Calculated properties

crystal, space group, functional, K/μ, longitudinal acoustic velocity [km s⁻¹], transverse wave speed cT [km s⁻¹], average elastic wave velocity vm [km s⁻¹], Debye temperature (ΘD) [K], "κph,min [W/m-K]"
Er2SiO4Se, Pbcm, DFT (r2SCAN), 1.75, 5.34, 3.04, 3.38, 421, 1.1